Calculated properties

HSE predicts that monoclinic YWN<sub>3</sub> [C2/c, #15] has a low-frequency dielectric constant of 14.3.
HSE gives hexagonal LaNb<sub>3</sub>O<sub>6</sub> [P6<sub>3</sub>22, #182] a low-frequency dielectric constant of 13.4.